Formula & Symmetry & Case & lab value & Theory & Remark & Result \\
\hline
Li2TiN2 & P-3m1 & - & - & TPSSh & - & calculated width of the largest electronic gap close to E$_{F}$ 1.595 eV; calculated ε(lowest unoccupied) − ε(highest occupied) 1.595 eV \\
Al$_{2}$InAs$_{2}$Sb & #119 & - & - & BLYP & - & calculated width of the largest electronic gap close to E$_{F}$ 0.669 eV; calculated ε(lowest unoccupied) − ε(highest occupied) 0.669 eV \\
AlTlAg$_{2}$S$_{4}$ & #82 & mercury incorporated on the silver sublattice (Hg$_{\mathrm{Ag}}$) (site 1 of 2), 1 in 8 & - & GGA-PBEsol & - & calculated width of the largest electronic gap close to E$_{F}$ 0.660 eV; calculated ε(lowest unoccupied) − ε(highest occupied) 0.000 eV \\
Ni$_{3}$Cs$_{2}$S$_{4}$ & #194 & lithium incorporated on the nickel sublattice (Li$_{\mathrm{Ni}}$), 1 in 12 & - & BLYP & doubtful: the moment doesn't fit the electron count, so bands are partly filled on this k-mesh & calculated width of the largest electronic gap close to E$_{F}$ 0.491 eV; calculated ε(lowest unoccupied) − ε(highest occupied) 0.000 eV \\
TiZrMgO$_{5}$ & #8 & - & - & HSE06 hybrid DFT & - & calculated width of the largest electronic gap close to E$_{F}$ 4.715 eV; calculated ε(lowest unoccupied) − ε(highest occupied) 4.715 eV \\
LiGeBiTe$_{3}$ & #156 & tin incorporated on the bismuth sublattice (Sn$_{\mathrm{Bi}}$), 1 in 4 & - & HSE06 hybrid DFT & - & calculated width of the largest electronic gap close to E$_{F}$ 1.144 eV; calculated ε(lowest unoccupied) − ε(highest occupied) 0.000 eV \\
chalcopyrite zinc tin arsenide & #122 & magnesium incorporated on the tin sublattice (Mg$_{\mathrm{Sn}}$), 1 in 8 & undoped ZnSnAs2 (I-42d): band gap 0.7 eV & HSE06 hybrid DFT & - & calculated width of the largest electronic gap close to E$_{F}$ 0.638 eV; calculated ε(lowest unoccupied) − ε(highest occupied) 0.000 eV \\
Mo$_{2}$WS$_{6}$ & - & free-standing 2D crystal & - & HSE06 hybrid DFT & - & calculated width of the largest electronic gap close to E$_{F}$ 2.132 eV; calculated ε(lowest unoccupied) − ε(highest occupied) 2.132 eV \\
tavorite-type FeSO$_{4}$F & #15 & cadmium incorporated on the iron sublattice (Cd$_{\mathrm{Fe}}$), 1 in 4 & - & GGA-PBEsol & not the ground state & calculated width of the largest electronic gap close to E$_{F}$ 0.313 eV; calculated ε(lowest unoccupied) − ε(highest occupied) 0.027 eV \\
stannite-type copper zinc tin sulfide & - & - & - & HSE06 hybrid DFT & - & calculated width of the largest electronic gap close to E$_{F}$ 1.212 eV; calculated ε(lowest unoccupied) − ε(highest occupied) 1.212 eV \\
2H-barium nickelate & #194 & rubidium incorporated on the barium sublattice (Rb$_{\mathrm{Ba}}$), 1 in 6 & - & HSE06 hybrid DFT & - & calculated width of the largest electronic gap close to E$_{F}$ 3.072 eV; calculated ε(lowest unoccupied) − ε(highest occupied) 0.000 eV \\
Al$_{3}$GaIn$_{2}$P$_{6}$ & #5 & neutral phosphorus vacancy defect (Vac$_{\mathrm{P}}$) (next to 2 Al and 2 In), 36-atom cell & - & HSE06 hybrid DFT & doubtful: the moment doesn't fit the electron count, so bands are partly filled on this k-mesh & calculated width of the largest electronic gap close to E$_{F}$ 0.985 eV; calculated ε(lowest unoccupied) − ε(highest occupied) 0.000 eV; net magnetic moment of the simulation cell (spin only) 0.750 μ_B; max. atomic spin moment m$_{s}$ 0.082 μ_B \\
In5Al3N8 & Pm & neutral In vacancy (site 1 of 4), 32-atom cell & - & HISS & - & calculated width of the largest electronic gap close to E$_{F}$ 1.848 eV; calculated ε(lowest unoccupied) − ε(highest occupied) 1.848 eV; net magnetic moment of the simulation cell (spin only) 3 μ_B; max. atomic spin moment m$_{s}$ 0.724 μ_B \\
Pt$_{3}$MgO$_{6}$ & #65 & - & - & RS-DDH & - & calculated width of the largest electronic gap close to E$_{F}$ 1.066 eV; calculated ε(lowest unoccupied) − ε(highest occupied) 1.066 eV \\
ordered Mg$_{0.625}$Zn$_{0.375}$O & #139 & cadmium incorporated on the magnesium sublattice (Cd$_{\mathrm{Mg}}$) (site 2 of 2), 1 in 10 & - & PBEsol+U & - & calculated width of the largest electronic gap close to E$_{F}$ 1.430 eV; calculated ε(lowest unoccupied) − ε(highest occupied) 1.430 eV \\
Zn$_{2}$HgSe$_{2}$Te & #156 & neutral selenium on the mercury site (Se$_{\mathrm{Hg}}$), 24-atom cell & - & r²SCANh & - & calculated width of the largest electronic gap close to E$_{F}$ 1.267 eV; calculated ε(lowest unoccupied) − ε(highest occupied) 1.267 eV \\
ZnMg$_{5}$O$_{6}$ & #164 & neutral oxygen vacancy defect (Vac$_{\mathrm{O}}$) (site 3 of 3), 48-atom cell & - & HSE06 hybrid DFT & - & calculated width of the largest electronic gap close to E$_{F}$ 3.123 eV; calculated ε(lowest unoccupied) − ε(highest occupied) 3.123 eV \\
Ga3AlP2As2 & Pm & neutral Ga vacancy (site 1 of 3), 32-atom cell & - & HISS & doubtful: the moment doesn't fit the electron count, so bands are partly filled on this k-mesh & calculated width of the largest electronic gap close to E$_{F}$ 1.220 eV; calculated ε(lowest unoccupied) − ε(highest occupied) 0.000 eV; net magnetic moment of the simulation cell (spin only) 1.5 μ_B; max. atomic spin moment m$_{s}$ 0.401 μ_B \\
Mg$_{6}$S$_{5}$Se & #12 & arsenic incorporated on the sulfur sublattice (As$_{\mathrm{S}}$) (site 2 of 3), 1 in 20 & - & r²SCAN+D3(BJ)-ATM & - & calculated width of the largest electronic gap close to E$_{F}$ 1.975 eV; calculated ε(lowest unoccupied) − ε(highest occupied) 0.300 eV \\
H1 O2 Rb1 S1 & C2/m & - & - & r²SCAN+rVV10 & - & calculated width of the largest electronic gap close to E$_{F}$ 4.055 eV; calculated ε(lowest unoccupied) − ε(highest occupied) 4.055 eV \\
ZnCd$_{5}$S$_{2}$Se$_{4}$ & #8 & neutral sulfur vacancy defect (Vac$_{\mathrm{S}}$) (site 1 of 2), 36-atom cell & - & r2SCAN meta-GGA & - & calculated width of the largest electronic gap close to E$_{F}$ 1.841 eV; calculated ε(lowest unoccupied) − ε(highest occupied) 1.841 eV \\
TaLaNaKO$_{5}$ & #129 & molybdenum incorporated on the tantalum sublattice (Mo$_{\mathrm{Ta}}$), 1 in 4 & - & GGA-PBEsol & - & calculated width of the largest electronic gap close to E$_{F}$ 2.807 eV; calculated ε(lowest unoccupied) − ε(highest occupied) 0.623 eV \\
Ba4Sr2O5N & C2/c & far pair & - & B3LYP & doubtful & calculated width of the largest electronic gap close to E$_{F}$ 2.604 eV \\
ordered Hg$_{0.2}$Zn$_{0.8}$S$_{0.4}$Te$_{0.6}$ & #8 & - & - & r²SCAN+D4 & - & calculated width of the largest electronic gap close to E$_{F}$ 0.825 eV; calculated ε(lowest unoccupied) − ε(highest occupied) 0.825 eV \\